{"compound": "monoclinic ZrO2", "space_group": "No. 14", "system": "gold-on-zirconium substitution (Au_Zr), charge +1, atom: Au with 6 O at 1.97 to 2.10 Å, part of the defect", "method": "HSE06 ΔSCF on r2SCAN geometries", "remark": "such values missed their lab check, which had only other elements; the frozen core may make Au's shifts too large", "Au 4f BE shift referenced to the gold-on-zirconium defect with charge -3 [eV]": 5.41}